Calculated properties

DFT (r2SCAN) predicts that cadmium germanide (Cd7Ge) (P4/mmm) has a lattice parameter along the a axis of 4.403 Å, a c-axis length of 8.899 Å, a theoretical density of 8.274 g/cc and an average nearest-neighbor distance ⟨d_NN⟩ of 3.113 Å.
DFT (r2SCAN) gives TaReS2Te2 (Imm2) (biaxially strained by +3% in the (010) plane) a lattice parameter along the a axis of 7.309 Å, a b-axis length of 7.368 Å, a c-axis length of 10.60 Å, a theoretical density of 7.990 g/cc, an average nearest-neighbor distance ⟨d_NN⟩ of 2.525 Å and a min. Ta–1NN distance of 2.367 Å.